Computed values

Formula & Symmetry & System & Theory & Remark & Result \\
\hline
MgGeP2 & I-42d & V on Ge's site & the study of a defect (r²SCAN, against HSE06's band edges) & - & defect's formation energy in mid-gap, under the growth that favours it 1.65 eV \\
Fe$_{21}$O$_{23}$ & #1 & - & r²SCAN+U & - & density 5.56 g/cm³; energy above competing phases 42 meV/atom \\
TlDyS2 & R-3m & (10-14) surface & r²SCAN+rVV10 & 4f levels left out & semilocal ionisation energy 4.36 eV; semilocal electron affinity 2.64 eV \\
BaSb2O6 & P-31m & - & hybrid DFT (HSE06) & - & net magnetic moment 0.00 μB per atom \\
Rb$_{4}$SnO$_{3}$ & #61 & O vacancy defect (VO) & the study of a defect (r²SCAN+rVV10, against HSE06's band edges) & - & mid-gap formation energy of an O vacancy at the oxygen-poor limit 0.91 eV \\
CdSiN$_{2}$ & #33 & - & DFT (r2SCAN) & - & formation energy -0.73 eV per atom \\
Ta$_{36}$Al$_{12}$BC$_{11}$ & #10 & no spin & DFT (r2SCAN) & - & formation energy -0.51 eV per atom \\
ZrNb2Fe9 & P3m1 & - & DFT (r2SCAN) & - & density 7.90 g/cm³; energy above competing phases 22 meV/atom; cohesive energy 5.09 eV/atom; states at Fermi level 0.75 per eV per atom \\
Cd$_{2}$B$_{2}$O$_{5}$ & #2 & neutral Cd vacancy defect (VCd) & DFT (r2SCAN) & - & change of the net moment by a vacancy 2 μB \\
ZnGaSnBi3 & Imm2 & (105) surface & r²SCAN+rVV10 & - & surface energy 0.51 J/m² \\
Sr4Al6WO16 & I-43m & - & DFT (r2SCAN) & - & bulk modulus 86 GPa \\
Hf6IrMo11O48 & Cm & - & r²SCAN+rVV10 & - & density 5.17 g/cm³; energy above competing phases 52 meV/atom; cohesive energy 6.24 eV/atom \\
dolomite CaMg(CO3)2 & R-3 & - & hybrid DFT (HSE06) & - & calculated band gap 7.21 eV \\
Ni2InO4 & Fd-3m & (311) surface & DFT (r2SCAN) & - & adsorption energy of F by r2SCAN -0.521 eV \\
Cu2MgSnS4 & Pmn21 & - & DFT (r2SCAN) & - & shear modulus 26 GPa; Young's modulus 70 GPa \\
N3SO2F & Cc & As on S's site & the study of a defect (r²SCAN+rVV10, along one configuration coordinate) & - & width of the defect's emission band at half its height, at 300 K 0.67 eV; defect's Huang-Rhys factor 14.1 \\
Ba$_{3}$SrTi$_{4}$O$_{12}$ & #107 & Al atom occupying a Ti lattice site (AlTi) & r²SCAN, against HSE06's band edges & - & defect's donor level, below the conduction-band bottom 2.77 eV; defect's deepest level, from the nearer band edge 0.56 eV; defect's acceptor level, above the valence-band top 0.56 eV \\
CdAu2GeSe2S2 & C2 & - & G0W0@r²SCAN & - & calculated band gap by G0W0 2.79 eV \\
RaCaTi2O6 & P4/mmm & - & HSE06 with spin-orbit coupling where it matters, at 300 K & - & density-of-states mass of the electrons in HSE06 1.83 mₑ \\
ScCu$_{3}$Al$_{2}$ & #194 & - & DFT (r2SCAN) & - & bulk modulus 118 GPa \\
KSmSe$_{2}$ & #166 & - & hybrid DFT (HSE06) & 4f levels left out & calculated least direct gap 3.37 eV; calculated band gap with spin-orbit coupling 2.48 eV \\
AgZn$_{2}$InTe$_{4}$ & #82 & neutral Zn vacancy defect (VZn) & r²SCAN+rVV10 & - & change of the net moment by a vacancy 0.00 μB \\
Ba$_{2}$PbB$_{6}$O$_{12}$ & #148 & - & DFT (r2SCAN) & - & shear modulus 20 GPa; Young's modulus 53 GPa \\
In$_{2}$Ti$_{2}$O$_{7}$ & #12 & - & hybrid DFT (HSE06) & - & calculated band gap 4.86 eV \\